With rev-vdW-DF2, we obtain for CH2OH on F-precovered Mo(110) (10.7 F/nm²) (cell cross-section 1.12 nm^2) (remark: this method missed its lab check on clean surfaces; the layer rearranges into a higher form than its reference, and a lower one may exist; the layer has a lower arrangement that the search missed) a formation energy referenced to gas-phase CH4, H2O and H2 of 0.71 eV and a change in adsorption energy relative to the clean surface (positive = weaker binding) of 0.23 eV.